Calculated properties

According to r²SCAN, Sn2GaLa6 (space group P-62m, no. 189) has an enthalpy of formation of -0.6 eV atom⁻¹.
According to MS0, the (001) surface of HfZr2CN2 (space group I4/mmm) (13.8 Å film) (remark: doubtful: it includes the strain energy of another functional's geometry) has a surface energy γ of 1.1 J m-2.
According to r²SCAN, TiHfMoNbO8 (space group P2, no. 3) has a total magnetic moment per atom of 0.2 μB per atom.
At the GGA-PBEsol level, YBiSb4O8BrCl (space group I4mm) shows a CBM effective mass of 0.26 m_e.